Calculated properties

Within HSE, the hexagonal AsNa3(0001) surface (P6_3/mmc, hexagonal) (Na-terminated, with NaAs beneath, from the bulk band edges) is found to have an ionisation energy of 2.95 eV.
Within r²SCAN, the alpha-Bi2Mo3O12(001) surface (O-terminated, with Bi (out of BiO), O (out of BiO), O, MoO2 and O beneath, from the bulk band edges) is found to have an ionisation energy of 7.11 eV.
Within r²SCAN with HSE06 band edges, V_{Tm} in rhombohedral O12Tm6U (R-3, rhombohedral) (at the chemical potential limit most favorable to the defect) is found to have an E_f(q = +3, EF = E_VBM) of 2.92 eV, an E_f(q = +1, EF = E_VBM) of 4.23 eV, an E_f(q = 0, EF = E_VBM) of 5.69 eV, an E_f(q = -2, EF = E_VBM) of 8.75 eV and an E_f(q = -3, EF = E_VBM) of 10.75 eV.
V_{Se} in tetragonal CdMg2Se4Zn (I-42m, tetragonal) was studied in r²SCAN+rVV10 with HSE06 band edges, where its photoluminescence linewidth at room temperature for recombination of a conduction-band electron with the defect in charge state +1 equals 0.54 eV.
Within r²SCAN with HSE06 band edges, Lu_{i} in LSO (Lu2O5Si) is found to have a triple donor level (3+/2+) above Ev of 4.61 eV, a triple donor level (3+/2+) below Ec of 1.64 eV, a double donor level (2+/+) above Ev of 5.21 eV, a double donor level (2+/+) below Ec of 1.04 eV, a donor level (+/0) above Ev of 5.50 eV and a donor level (+/0) below Ec of 0.75 eV.
Within HSE, the orthorhombic BaSe4SnSr(100) surface (Ama2, orthorhombic) (terminated by half a layer of Ba, with Se beneath, from the bulk band edges) is found to have an ionisation energy of 5.12 eV.
Within r²SCAN, the (100) surface of Ni3Pt5 (P4/mmm) (ending in half a plane of Ni2Pt2 over NiPt3) is found to have an on-site magnetic moment μ of the outermost Ni atoms of 1.12 Bohr magnetons and an on-site magnetic moment μ of the outermost Pt atoms of 0.15 Bohr magnetons.
P on S's site in 1T-HfS2 (P-3m1) was studied in DD-RSH-CAM, where its photoluminescence linewidth at room temperature for recombination of a conduction-band electron with the defect in charge state 0 equals 0.39 eV.
Within HSE, the tetragonal Cd2SeTe(110) surface (I-42d, tetragonal) (Cd-terminated, with TeSe beneath, from the bulk band edges) is found to have an ionisation energy of 5.96 eV.
the tetragonal Al3Mn(112) surface (I4/mmm, tetragonal) (Al3Mn-terminated, with Al3Mn beneath) was studied in r²SCAN, where its surface energy equals 0.91 J/m^2.
the orthorhombic IrTa(101) surface (Pmma, orthorhombic) (Ir-terminated, with Ta beneath) was studied in r²SCAN, where its surface energy equals 2.90 J/m^2.
Within r²SCAN with HSE06 band edges, F_{O} in monoclinic O8SnSrV2 (C2/c, monoclinic) (Wyckoff site 8f, x = 0.04, y = 0.28, z = 0.09) is found to have a PL FWHM (300 K, hole capture, initial charge 0) of 0.73 eV.